Computed values

When the band of the O-H stretch of hydrogen-bonded OH bonded to Si (one mode per cell) at the reacting site before the step Zn-O-H* + HfCl4 → Zn-O-HfCl3* + HCl (earlier: ZnMe2 binds at O-H and loses Me as CH4, then H2O replaces the grafted group's Me with OH, releasing CH4) on α-cristobalite SiO2(101) with a single-silanol density of 4.9 nm⁻² (supercell cross-section 1.6 nm²) is calculated with DFT (PBEsol) (remark: not checked against measurements), the absolute IR intensity A per cell (E-field perpendicular to the surface) is 370 km/mol.